Calculated properties

With DD-RSH-CAM+SOC, we obtain for ordered Ca2NCl0.5I0.5 (R-3m) (+2.4% biaxial strain in the (11-20) plane, other dimensions held) a theoretical Eg^dir of 3.513 eV.
With r2SCAN, we obtain for Ba2AgAuSb2 (Pc) a volume of 31.7 Å3/atom.
Calculations on half-Heusler ErPtBi (+2% biaxial strain in the (001) plane, other dimensions held) with r2SCAN yield a magnetic moment per atom of 0.97 Bohr magnetons per atom.
Calculations on YRhTe (F-43m) with PBEsol on HSE06 bands+SOC yield an electron mobility (directional average, 300 K) of 728.7 cm2/V·s and a μh (300 K, directional average) of 845.0 cm2/V·s.